Calculated properties

Compound  Space group  System  Functional  Remark  Adsorption energy of N by RPBE [eV]
cubic Eu3InO (100) surface  Pm-3m  -  RPBE  -  -0.90
florenskyite (FePTi)  -  (210) slab, slab: large  RPBE  -  -1.20
orthorhombic AgCa2Sr (010) surface  Cmcm  -  RPBE  -  -1.23
orthorhombic C4GaTi6  Cmcm  -  RPBE  -  -1.88
orthorhombic Co2Ga3Ho (010) surface  Cmcm  -  RPBE  -  -0.12
CaMnC  P42/nnm  (100) surface  RPBE  -  -1.95
orthorhombic Mo5Nb  Cmmm  -  RPBE  −1.51 eV and −1.61 eV on other faces  -1.72
trigonal ReTi2  P-3m1  -  RPBE  −2.56 eV on another face  -2.07
tetragonal Bi3Nd4Te  I4/mmm  -  RPBE  -  0.57
trigonal Ce3P2Te (10-12) surface  P-3m1  -  RPBE  -  -0.27
hexagonal Al3Cu2Eu (10-10) surface  P6/mmm  -  RPBE  -  -0.75
orthorhombic Co3Ga2Mn3 (001) surface  Pmmm  -  RPBE  -  -1.21
Sc3Ge2  P4/mbm  (211) surface  RPBE  -  -2.75
tetragonal Ga4NiZn (110) surface  I4/mcm  -  RPBE  relaxed again to a volume 8% larger than its try's  0.82
hexagonal DyGe6Mn6 (0001) surface  P6/mmm  slab: large  RPBE  -  -0.72
orthorhombic C2Co3Cr3Ta6 (101) surface  Imm2  -  RPBE  -  -1.94
tetragonal ZrSiTe (zirconium silicon telluride)  P4/nmm  (001) slab  RPBE  -  1.88
tetragonal Co2Si2Zr (103) surface  I4/mmm  slab: large  RPBE  -  -0.84
tetragonal Al3FeMn2 (103) surface  P4/mmm  -  RPBE  -  -0.57
monoclinic Ba3LiN (100) surface  C2/m  -  RPBE  -  -0.62
rhombohedral Rh3Sm2Zn  R-3m  -  RPBE  -  -0.50
tetragonal GaGeMn (111) surface  P4/nmm  -  RPBE  -  0.08
Mn3GaN  Pm-3m  (100) surface  RPBE  -  -0.34
Mn2Co3Ga  Cmmm  (010) surface  RPBE  -  -1.21
cubic Ir7Ru (111) surface  Fm-3m  -  RPBE  -  0.00
cubic Mn3Si (trimanganese silicide)  Fm-3m  (110) slab  RPBE  -  -1.11
orthorhombic B4CaHfRu6 (001) surface  Pmmm  -  RPBE  -  -1.22
Sc2ZrN3  I4/mmm  (110) surface  RPBE  -  0.99
orthorhombic Ni2Ge (dinickel germanide)  Pnma  (100) slab  RPBE  -  0.99
Ba4O3  R-3m  (0001) surface  RPBE  -  -0.45
orthorhombic CaGa (010) surface  Cmcm  -  RPBE  -  -0.38
tetragonal As2CeCo2 (103) surface  I4/mmm  -  RPBE  -  0.36